At the PBEsol (partly with r²SCAN force constants) + T-matrix and Boltzmann transport level, Y on Si's site in 4H-SiC (space group P63mc) (4H polytype, quasi-cubic (k) Si site, charge -1, no free-carrier scattering, 1e20 defects/cm³, averaged over directions) (remark: the same calculation in r2SCAN missed its lab check on dopants that give free carriers; from a small supercell, whose images affect the defect strongly) shows a lattice thermal conductivity at 300 K with defect scattering from the mass difference only of 192 W m⁻¹ K⁻¹.

According to PBEsol (partly with r²SCAN force constants) + T-matrix and Boltzmann transport, the point defect Pb(Al) in wurtzite AlN (space group P6_3mc) (charge +1, no free-carrier scattering, averaged over directions) (remark: the same calculation in r2SCAN missed its lab check on dopants that give free carriers; the defect's scattering is probably a little low; from a small supercell, whose images affect the defect strongly) has a phonon thermal conductivity at 300 K and a defect density of 1 × 10¹⁷ cm⁻³ of 309 W m⁻¹ K⁻¹, a kL (300 K, defect conc. 1e18 cm⁻³) of 288 W m⁻¹ K⁻¹, a κL at 300 K with 1 × 10¹⁹ defects/cm³ of 225 W m⁻¹ K⁻¹, a phonon thermal conductivity at 300 K and a defect density of 1 × 10²⁰ cm⁻³ of 107 W m⁻¹ K⁻¹ and a κL at 300 K with 1 × 10²¹ defects/cm³ of 26.2 W m⁻¹ K⁻¹.